Q: What does PBEsol + non-self-consistent spin-orbit coupling on rescaled r2SCAN geometries give for a freestanding (111) thin film (t = 1.19 nm) of Au (Fm-3m, no. 225) (5 atomic planes, ordered array of 6.8 Cl adatoms per nm² on the upper surface, at 300 K, current flow in the [10-1] direction) (remark: not checked against measurements; the adsorbed atoms are so close that they probably repel and overlap)?
A: The ballistic conductance divided by width (Gb/W) is 10.2 G₀/nm, the Sharvin conductance per unit cross section GSh/A is 0.672 ×10¹⁵ S/m², the ballistic conductance per area normalized to the bulk value is 0.733, the σ/σ_bulk (same constant τ) is 0.515 and the ballistic conductance ratio G/G_clean (same crystallographic direction) is 0.713.

Task: estimate the PBEsol + non-self-consistent spin-orbit coupling on rescaled r2SCAN geometries result for a freestanding (112) thin film (t = 1.13 nm) of AsNb (I41md, no. 109) ([1-10] transport at 300 K, asymmetrically terminated film of 10 atomic planes, Nb-terminated top side decorated with ordered F adatoms at an areal density of 3.2 nm⁻²) (remark: not checked against measurements; functionals differ widely on its moments).
Answer: ballistic conductance divided by width (Gb/W) 3.06 G₀/nm, Sharvin conductance per unit cross section GSh/A 0.211 ×10¹⁵ S/m², ballistic conductance per area normalized to the bulk value 4.04 and σ/σ_bulk (same constant τ) 1.72

Q: What does RPBE on rescaled r2SCAN geometries give for a free-standing 1.1 nm thick (100) film of CuAl2 (I4/mcm) (11 atomic layers, both faces Al-terminated and cut 1.09 Å above the next Al layer, with 3.5 F atoms/nm² adsorbed in an ordered layer on the top face, 300 K, current along [001]) (remark: not checked against measurements; partly reconstructed from the ideal cut)?
A: The ballistic conductance divided by width (Gb/W) is 12.6 G₀/nm, the Sharvin conductance per unit cross section GSh/A is 0.870 ×10¹⁵ S/m², the ballistic conductance per area normalized to the bulk value is 0.771, the σ/σ_bulk (same constant τ) is 0.615 and the ballistic conductance ratio G/G_clean (same crystallographic direction) is 0.870.

Task: estimate the r²SCAN result for a freestanding (100) thin film (t = 1.22 nm) of AlPt (P213, no. 198) (10 atomic planes, top and bottom Al/Pt-terminated and truncated 0.92 Å above the next Al/Pt plane, ordered Cl adatoms on the top face at a coverage of 4.2 nm⁻², 300 K, in-plane transport along the better-conducting <100> axis) (remark: not checked against measurements).
Answer: ballistic-limit G/W (chemical potential shift Δμ = -0.2 eV) 5.01 G₀/nm, ballistic-limit G/W (chemical potential shift Δμ = -0.1 eV) 3.44 G₀/nm, ballistic-limit G/W (chemical potential shift Δμ = +0.1 eV) 4.66 G₀/nm and ballistic-limit G/W (chemical potential shift Δμ = +0.2 eV) 4.83 G₀/nm

Task: estimate the RPBE on rescaled r2SCAN geometries result for a freestanding (110) thin film (t = 2.33 nm) of AlOs (Pm-3m, no. 221) (at 300 K, for charge transport in the [1-10] direction in a slab of 11 atomic planes) (remark: not checked against measurements).
Answer: ballistic conductance divided by width (Gb/W) 27.7 G₀/nm, Sharvin conductance per unit cross section GSh/A 0.909 ×10¹⁵ S/m², ballistic conductance per area normalized to the bulk value 0.682 and σ/σ_bulk (same constant τ) 0.508

Task: estimate the PBEsol + non-self-consistent spin-orbit coupling on rescaled r2SCAN geometries result for a freestanding (100) thin film (t = 1.1 nm) of NTa (Fm-3m, no. 225) (at 300 K, for charge transport in the [001] direction in a slab of 5 atomic planes) (remark: not checked against measurements).
Answer: ballistic conductance divided by width (Gb/W) 14.1 G₀/nm, Sharvin conductance per unit cross section GSh/A 1.00 ×10¹⁵ S/m², ballistic conductance per area normalized to the bulk value 0.709 and σ/σ_bulk (same constant τ) 0.498

Q: What does r²SCAN give for a freestanding (112) thin film (t = 3.04 nm) of PTa (I41md, no. 109) (thickness: 28 atomic layers, surfaces: nonequivalent, top termination: Ta, temperature: 300 K, current direction: [1-10]) (remark: not checked against measurements; magnetic here, unlike the bulk, perhaps spuriously; functionals differ widely on its moments)?
A: The ballistic-limit G/W (chemical potential shift Δμ = -0.2 eV) is 2.79 G₀/nm, the ballistic-limit G/W (chemical potential shift Δμ = -0.1 eV) is 2.71 G₀/nm, the ballistic-limit G/W (chemical potential shift Δμ = +0.1 eV) is 3.79 G₀/nm and the ballistic-limit G/W (chemical potential shift Δμ = +0.2 eV) is 4.89 G₀/nm.

Task: estimate the r²SCAN result for a freestanding (0001) thin film (t = 0.22 nm) of Si2Ta (P6222, no. 180) (conduction along [10-10] at 300 K, thickness of 1 atomic plane) (remark: not checked against measurements; the relaxation wasn't fully converged; magnetic here, unlike the bulk, perhaps spuriously; the density wasn't fully converged).
Answer: ballistic conductance divided by width (Gb/W) 4.29 G₀/nm, Sharvin conductance per unit cross section GSh/A 1.52 ×10¹⁵ S/m², ballistic conductance per area normalized to the bulk value 4.28, σ/σ_bulk (same constant τ) 5.92 and G↑/(G↑ + G↓) in the ballistic limit (↑ = majority spin) 29 %

Task: estimate the PBEsol on rescaled r2SCAN geometries result for a freestanding (001) thin film (t = 1.11 nm) of NiSi (Pnma, no. 62) (16-atomic-layer slab, both surfaces Si-terminated, unrelaxed spacing of 0.59 Å to the subsurface Ni layer, ordered Cl adlayer (5.9 atoms/nm²) on the top surface, T = 300 K, transport along [100]) (remark: not checked against measurements).
Answer: ballistic conductance divided by width (Gb/W) 6.58 G₀/nm, Sharvin conductance per unit cross section GSh/A 0.458 ×10¹⁵ S/m², ballistic conductance per area normalized to the bulk value 0.701, σ/σ_bulk (same constant τ) 0.418 and ballistic conductance ratio G/G_clean (same crystallographic direction) 1.03

Task: estimate the RPBE on rescaled r2SCAN geometries result for a freestanding (0001) thin film (t = 1.08 nm) of Os (P63/mmc, no. 194) (5 atomic planes, ordered array of 7.7 N adatoms per nm² on the upper surface, at 300 K, current flow in the [1-100] direction) (remark: not checked against measurements).
Answer: ballistic conductance divided by width (Gb/W) 16.9 G₀/nm, Sharvin conductance per unit cross section GSh/A 1.20 ×10¹⁵ S/m², ballistic conductance per area normalized to the bulk value 1.08, σ/σ_bulk (same constant τ) 0.729 and ballistic conductance ratio G/G_clean (same crystallographic direction) 0.779

Task: estimate the RPBE on rescaled PBEsol geometries result for a free-standing 1.13 nm thick (111) film of Pt (Fm-3m) (5 atomic layers, with 7.5 N atoms/nm² adsorbed in an ordered layer on the top face, 300 K, current along [1-21]) (remark: not checked against measurements).
Answer: ballistic conductance divided by width (Gb/W) 18.2 G₀/nm, Sharvin conductance per unit cross section GSh/A 1.22 ×10¹⁵ S/m², ballistic conductance per area normalized to the bulk value 0.600, σ/σ_bulk (same constant τ) 0.430 and ballistic conductance ratio G/G_clean (same crystallographic direction) 0.697

Task: estimate the PBEsol on rescaled r2SCAN geometries result for a free-standing 0.66 nm thick (110) film of Os2Al3 (I4/mmm) (3 atomic layers, 300 K, current along [1-10]) (remark: not checked against measurements).
Answer: ballistic conductance divided by width (Gb/W) 7.07 G₀/nm, Sharvin conductance per unit cross section GSh/A 0.831 ×10¹⁵ S/m², ballistic conductance per area normalized to the bulk value 1.44 and σ/σ_bulk (same constant τ) 0.833

Task: estimate the PBEsol on rescaled r2SCAN geometries result for a freestanding (10-11) thin film (t = 2.95 nm) of Re (P63/mmc, no. 194) (conduction along [1-210] at 300 K, 28 layers of atoms, each face ending in Re and cut 0.35 Å above the layer beneath) (remark: not checked against measurements).
Answer: ballistic-limit G/W (chemical potential shift Δμ = -0.2 eV) 36.7 G₀/nm, ballistic-limit G/W (chemical potential shift Δμ = -0.1 eV) 36.3 G₀/nm, ballistic-limit G/W (chemical potential shift Δμ = +0.1 eV) 36.2 G₀/nm and ballistic-limit G/W (chemical potential shift Δμ = +0.2 eV) 36.2 G₀/nm

Task: estimate the PBEsol on rescaled r2SCAN geometries result for a freestanding (101) thin film (t = 0.39 nm) of SiTa2 (I4/mcm, no. 140) (6 atomic layers thick, terminated on each side by Ta 0.34 Å above the next Si plane before relaxation, current in the [1-1-1] direction at 300 K) (remark: not checked against measurements).
Answer: ballistic-limit G/W (chemical potential shift Δμ = -0.2 eV) 3.42 G₀/nm, ballistic-limit G/W (chemical potential shift Δμ = -0.1 eV) 2.98 G₀/nm, ballistic-limit G/W (chemical potential shift Δμ = +0.1 eV) 2.16 G₀/nm and ballistic-limit G/W (chemical potential shift Δμ = +0.2 eV) 1.99 G₀/nm

Task: estimate the r²SCAN result for a freestanding (111) thin film (t = 1.24 nm) of Si2Ti (Fddd, no. 70) (shortest axis a, longest axis c, slab of 20 atomic planes terminated by Si on both sides, cut 0.28 Å above the next Si plane, top face carrying an ordered O layer at 4.4 atoms nm⁻², at 300 K with current in the [10-1] direction) (remark: not checked against measurements; partly reconstructed from the ideal cut).
Answer: ballistic conductance divided by width (Gb/W) 5.72 G₀/nm, Sharvin conductance per unit cross section GSh/A 0.357 ×10¹⁵ S/m², ballistic conductance per area normalized to the bulk value 0.613 and σ/σ_bulk (same constant τ) 0.316

Q: What does RPBE on rescaled r2SCAN geometries give for a freestanding (112) thin film (t = 1.75 nm) of NbP (I41md, no. 109) (thickness: 16 atomic layers, surfaces: nonequivalent, top termination: Nb, temperature: 300 K, current direction: [1-10]) (remark: not checked against measurements; functionals differ widely on its moments)?
A: The ballistic conductance divided by width (Gb/W) is 3.42 G₀/nm, the Sharvin conductance per unit cross section GSh/A is 0.151 ×10¹⁵ S/m², the ballistic conductance per area normalized to the bulk value is 2.20 and the σ/σ_bulk (same constant τ) is 1.05.

Q: What does PBEsol on rescaled r2SCAN geometries give for a free-standing 2.8 nm thick (001) film of Al3Zr (I4/mmm) (D023 structure, 19 atomic layers, both faces Al-terminated and cut 2.14 Å above the next Al/Zr layer, 300 K, current along [010]) (remark: not checked against measurements)?
A: The ballistic conductance divided by width (Gb/W) is 16.8 G₀/nm, the Sharvin conductance per unit cross section GSh/A is 0.467 ×10¹⁵ S/m², the ballistic conductance per area normalized to the bulk value is 1.06 and the σ/σ_bulk (same constant τ) is 0.957.

Q: What does RPBE on rescaled r2SCAN geometries give for a free-standing 2.87 nm thick (100) film of ScAl (Pm-3m) (17 atomic layers, both faces Al-terminated, 300 K, current along [011]) (remark: not checked against measurements)?
A: The ballistic-limit G/W (chemical potential shift Δμ = -0.2 eV) is 16.4 G₀/nm, the ballistic-limit G/W (chemical potential shift Δμ = -0.1 eV) is 15.8 G₀/nm, the ballistic-limit G/W (chemical potential shift Δμ = +0.1 eV) is 14.3 G₀/nm and the ballistic-limit G/W (chemical potential shift Δμ = +0.2 eV) is 14.9 G₀/nm.

Task: estimate the PBEsol + non-self-consistent spin-orbit coupling on rescaled r2SCAN geometries result for a freestanding (10-10) thin film (t = 1.94 nm) of Al3Ir (P63/mmc, no. 194) (thickness 16 atomic layers, two Al-terminated surfaces, T = 300 K, I ∥ [1-210]) (remark: not checked against measurements; partly reconstructed from the ideal cut).
Answer: ballistic conductance divided by width (Gb/W) 9.15 G₀/nm, Sharvin conductance per unit cross section GSh/A 0.365 ×10¹⁵ S/m², ballistic conductance per area normalized to the bulk value 1.37 and σ/σ_bulk (same constant τ) 1.35

Q: What does PBEsol on rescaled r2SCAN geometries give for a freestanding (010) thin film (t = 0.64 nm) of AlCu3 (Pmmn, no. 59) (5-layer slab with symmetric mixed Al/Cu termination, a shorter than b, T = 300 K, transport along [001]) (remark: not checked against measurements)?
A: The ballistic conductance divided by width (Gb/W) is 8.03 G₀/nm, the Sharvin conductance per unit cross section GSh/A is 0.970 ×10¹⁵ S/m², the ballistic conductance per area normalized to the bulk value is 1.01 and the σ/σ_bulk (same constant τ) is 0.919.

Task: estimate the r²SCAN result for a freestanding (10-11) thin film (t = 1.07 nm) of Si2V (P6222, no. 180) ([1-210] transport at 300 K, 23-atomic-layer slab with two Si-terminated surfaces, each cleaved 0.60 Å above the underlying Si layer) (remark: not checked against measurements; magnetic here, unlike the bulk, perhaps spuriously; functionals differ widely on its moments).
Answer: ballistic conductance divided by width (Gb/W) 3.15 G₀/nm, Sharvin conductance per unit cross section GSh/A 0.227 ×10¹⁵ S/m², ballistic conductance per area normalized to the bulk value 0.557, σ/σ_bulk (same constant τ) 0.372 and G↑/(G↑ + G↓) in the ballistic limit (↑ = majority spin) 44 %

Q: What does r²SCAN give for a free-standing 0.62 nm thick (110) film of CoSi (P213) (12 atomic layers, both faces Si-terminated and cut 0.58 Å above the next Co/Si layer, with 3.7 F atoms/nm² adsorbed in an ordered layer on the top face, 300 K, current along [1-10]) (remark: not checked against measurements; magnetic here, unlike the bulk, perhaps spuriously; functionals differ widely on its moments; very sensitive to the Fermi level)?
A: The ballistic-limit G/W (chemical potential shift Δμ = -0.2 eV) is 1.91 G₀/nm, the ballistic-limit G/W (chemical potential shift Δμ = -0.1 eV) is 1.47 G₀/nm, the ballistic-limit G/W (chemical potential shift Δμ = +0.1 eV) is 0.789 G₀/nm and the ballistic-limit G/W (chemical potential shift Δμ = +0.2 eV) is 1.92 G₀/nm.

Q: What does PBEsol + non-self-consistent spin-orbit coupling on rescaled r2SCAN geometries give for a freestanding (100) thin film (t = 2.25 nm) of HfN (Fm-3m, no. 225) (at 300 K, for charge transport in the [011] direction in a slab of 10 atomic planes) (remark: not checked against measurements)?
A: The ballistic-limit G/W (chemical potential shift Δμ = -0.2 eV) is 28.3 G₀/nm, the ballistic-limit G/W (chemical potential shift Δμ = -0.1 eV) is 28.8 G₀/nm, the ballistic-limit G/W (chemical potential shift Δμ = +0.1 eV) is 30.5 G₀/nm and the ballistic-limit G/W (chemical potential shift Δμ = +0.2 eV) is 30.3 G₀/nm.

Q: What does PBEsol on rescaled r2SCAN geometries give for a freestanding (111) thin film (t = 2.84 nm) of Al2Sc (Fd-3m, no. 227) (25 atomic layers thick, terminated on each side by Al 1.64 Å above the next Sc plane before relaxation, current in the [1-21] direction at 300 K) (remark: not checked against measurements)?
A: The ballistic-limit G/W (chemical potential shift Δμ = -0.2 eV) is 17.5 G₀/nm, the ballistic-limit G/W (chemical potential shift Δμ = -0.1 eV) is 17.8 G₀/nm, the ballistic-limit G/W (chemical potential shift Δμ = +0.1 eV) is 13.3 G₀/nm and the ballistic-limit G/W (chemical potential shift Δμ = +0.2 eV) is 11.8 G₀/nm.